Compound & Space group & System & Method & Remark & Result \\
\hline
Mg3Rh4Sn & Im-3m & - & DFT-r2SCAN & - & net spin moment 0.0 μ_B/atom \\
NaAgO & I4/mmm & - & HISS & - & HISS-predicted energy gap 3.00 eV; calculated smallest vertical gap relative to the band gap E$_{g}$, both from HISS 0.24 eV \\
Ga$_{4}$BaO$_{7}$ & No. 15 & - & DFT-r2SCAN & - & position of the hole polaron level relative to the valence band edge 2.12 eV; self-trapping energy for holes 0.80 eV \\
W$_{2}$N & No. 141 & - & r2SCAN+rVV10 & - & average surface energy γ$_{avg}$ of the Wulff particle 2.68 J/m^2; degree of flatness of the equilibrium particle shape 1.01; elongation of the Wulff polyhedron 1; sphericity of the Wulff shape 0.97; E$_{form}$ (5 nm NP) 0.087 eV atom⁻¹ \\
ScZr2Ni & Cmcm & (130) surface, no spin & DFT-r2SCAN & - & work function Φ 3.6 eV \\
CaRhCu & Imma & - & r2SCAN+rVV10 & - & net spin moment 0.0 μ_B/atom \\
W$_{2}$VAlO$_{8}$ & No. 13 & - & r2SCANh & - & largest atom-resolved magnetic moment 1.51 μB; net magnetization 0.00 T; E(lowest non-FM order) − E(FM) -1 meV per magnetic atom \\
ZrGeO4 & I41/a & (001) surface & DFT-r2SCAN & on (001), next to O and Zr & energy barrier for H$_{2}$ dissociation from the molecularly adsorbed state (r²SCAN) 0.94 eV; activation barrier E$_{a}$ for dissociative adsorption of H$_{2}$(g) calculated with the r2SCAN functional 0.853 eV; DFT-r2SCAN energy of side-by-side H$_{2}$ dissociation products 0.81 eV; DFT-r2SCAN transition-state energy for bond cleavage in H$_{2}$ 0.85 eV \\